With r2SCAN+rVV10, we obtain for a ZrSSe (Se-Zr-S from the bottom) on SnS2 bilayer with the SnS2 layer on AbC and the ZrSSe layer on BcA sites (bottom-up stacking notation, uppercase anions, strained into a commensurate 1×1 cell) (remark: not checked against measurements) a VBM at Γ relative to the vacuum level above of -6.114 eV, a wavefunction weight on layer 1 from the bottom at the valence band edge E_v of 0.00 %, a wavefunction weight on layer 2 from the bottom at the valence band edge E_v of 100 %, an E_CBM(M) − E_vac (top side) of -5.264 eV, a wavefunction weight on layer 1 from the bottom at the conduction band edge E_c of 35 % and a wavefunction weight on layer 2 from the bottom at the conduction band edge E_c of 65 %.
Calculations on a SnS-type single-layer SnSiSSe (top sublayer Si + Se, bottom sublayer Sn + S) (polar input structure, geometry optimized) with PBEsol with spin-orbit coupling (remark: not checked against measurements; another form is lower than the polar one) yield a valence band top relative to E_vac above the layer, at k = 0.80 k_X on Γ–X of -4.559 eV and an energy of the conduction band bottom at 0.81 of the Γ-to-Y line with the top-side vacuum level set to zero of -4.040 eV.